crystal	system	method	remark	thermodynamic charge-state transition energy (+2/+1) measured from the valence band top of 4H-SiC [eV]	thermodynamic charge-state transition energy (+1/0) measured from the valence band top of 4H-SiC [eV]	thermodynamic charge-state transition energy (0/-1) measured from the valence band top of 4H-SiC [eV]
near-interface carbon interstitial in SiO2/4H-SiC(1-100)	site 0.6 Å deep on the a-SiO2 side of interface 2, coordination 1 C + 1 O for q = +2, 1 C + 2 Si for q = -2	HISS	one site in one model; the same calculation in HSE06 missed its lab check	0.53	1.94	3.30